[r²SCAN] tetragonal intermetallic TaCo2Al (P4/mmm, tetragonal) (remark: without LO-TO splitting): highest optical phonon frequency at Γ = 357 cm⁻¹